Calculated properties

One impact of a neutral 25 eV Ar atom on Si(100)-(2×1), with one Br on each dimer atom (incident along the normal, aimed at a point 0.1 Å from the middle of the widest gap between the top atoms, on a line that passes 1.90 Å from Si 1.2 Å below the top and 0.15 Å from Si 2.5 Å below the top, slab at 0 K, depths below the host's highest atom, negative above it) was studied in r2SCAN molecular dynamics (remark: one trajectory, not a mean), where its kinetic energy of the projectile (at 37.5 fs) equals 23.38 eV, its kinetic energy of the projectile (at 43.6 fs) equals 23.10 eV, its kinetic energy of the projectile (at 62.7 fs) equals 4.53 eV, its kinetic energy of the projectile (at 75.9 fs) equals 0.42 eV, its kinetic energy of the projectile (at 241.4 fs) equals 0.20 eV and its kinetic energy of the projectile (at 400 fs) equals 0.36 eV.